| Crystal | Space group | Case | Functional | Result |
|---|---|---|---|---|
| Cu4 V3 | P6/mmm | - | r2SCAN+SOC | density of states within about 0.2 eV of the Fermi level 0.646 states/eV per atom |
| I4 In1 K2 Tl1 | P2/m | - | MACE-MPA-0 (machine-learned potential) | formation energy -1.16 eV per atom |
| InGaO3 II | - | applied [0001]–[11-20] shear of +1.5% | HSE06+BSE | refractive index at 589 nm with excitons 2.113 |
| HfAu2Mg | P4/mmm | - | LDA | density of states within about 0.2 eV of the Fermi level 0.717 states/eV per atom; mean Fermi velocity 5.059 10⁵ m/s |